First-principles data

According to r2SCAN+rVV10, Na2Y2Zr2N5 [P-3m1] has a ΔEf of -1.61 eV atom⁻¹.
When Ca1 O1 (NaCl structure, Fm-3m) is measured, the smallest direct gap is 6.88 eV (2 K, at X). At the HSE06 level, Ca1 O1 [P6₃/mmc] shows a theoretical minimum direct energy gap of 5.84 eV.
At the DD-RSH-CAM level, Cs1 Mg1 Si1 Te3 [P3̄1m] shows a theoretical DD-RSH-CAM band gap of 3.00 eV.
According to r2SCAN+rVV10, O5 Sb1 V1 [P2/c] has a compression modulus of 152 GPa.
At the r2SCAN level, ThSi [Pnma] shows a total magnetic moment per atom of 0.00 Bohr magnetons per atom.
At the r2SCAN level, rock-salt RaO shows a ρ of 8.54 g/cm³, an E_hull (compound itself excluded from the hull) of -548 meV atom⁻¹ and an energy of cohesion of 4.68 eV atom⁻¹.
According to r2SCAN, B4 Fe1 Nd1 [Pbam] has a compression modulus of 160 GPa.
According to r2SCAN, Cu1 Sn1 Y1 [P6₃mc] has a ρ of 6.98 g/cm³, an E_hull (compound itself excluded from the hull) of 8 meV atom⁻¹, an energy of cohesion of 4.43 eV atom⁻¹ and a total density of states (TDOS) at EF of 0.12 per eV per atom.
According to HSE06, O6 Te1 Tl2 Zr1 [R3] has a theoretical minimum direct energy gap of 3.12 eV and a theoretical band gap with SOC of 3.04 eV.
At the r2SCAN level, the ordered TaRu₂Sn₀.₅Ge₀.₅(011̄1) surface [P3̄m1] (remark: perhaps lowered by a distortion) shows a γ_surf of 1.80 J m-2.
According to DD-r2SCANH with spin-orbit coupling, ordered AlAs₀.₂₅P₀.₇₅ [P6₃mc] has a DD-r2SCANH minimum direct gap minus fundamental gap of 0.00 eV.
At the r2SCAN level, Ba1 K1 Pd6 [P6̄m2] shows a shear modulus G of 28 GPa and an elastic modulus (E) of 76 GPa.
At the r2SCANh level, Be23 Ge1 Te32 Zn8 [P4̄2m] shows a mean atomic volume of 24.4 A^3/atom.
According to HSE06, Cs2Rb11Ag2P5 [P63/mmc] has a theoretical minimum direct energy gap of 1.01 eV and a theoretical band gap with SOC of 0.78 eV.
According to r2SCAN, O5 Sr2 Zn3 [Immm] has a ΔEf of -2.10 eV atom⁻¹.
At the r2SCAN level, Mn1 Ni2 Pd3 [P3̄m1] shows a mean atomic volume of 13.6 A^3/atom.
At the r2SCAN level, Cu3 P2 Y1 [P3̄m1] shows a total magnetic moment per atom of 0.00 Bohr magnetons per atom.
At the r2SCAN level, the (110) surface of α-SrSiO3 [C2/c] shows a γ_surf of 0.86 J m-2.
According to r2SCAN, Na2Zn3Sn2S8 [P-4] has a compression modulus of 44 GPa.
According to r2SCAN, the Ba1 Cl1 F15 Pd7(011) surface [Pm] (remark: perhaps lowered by a distortion) has a γ_surf of 0.49 J m-2.
According to r2SCAN, Os5Cu2Zn2H [P-3m1] has a theoretical Eg of 0.00 eV.
At the r2SCAN+rVV10 level, Nb1 O5 V1 [P4/n] shows a total magnetic moment per atom of 0.00 Bohr magnetons per atom.
According to r2SCAN, the Mg1 Pt1 Te1(110) surface [F4̄3m] (remark: on (110), next to Pt) has a final-state energy for H₂ dissociation onto adjacent sites (r2SCAN) of -0.70 eV.
At the PBEsol level, the (010) surface of Sr3La4Ge13 [Cmcm] shows a γ_surf of 0.37 J m-2.